First-principles data

According to r2SCAN+rVV10 with HSE06 band edges, the Zn₃P₂ (001) [P4₂/nmc]/MgSe (100) [Fm-3m] heterojunction has an E_v(film) - E_v(substrate) of 1.89 eV and an E_c(film) - E_c(substrate) of 0.527 eV.

At the r2SCAN+rVV10 with HSE06 band edges level, the BaTe₂ (100) [I4/mcm]/BaMg₂Bi₂ (10-11) [P-3m1] heterojunction shows an E_v(film) - E_v(substrate) of -0.660 eV and an E_c(film) - E_c(substrate) of -0.150 eV.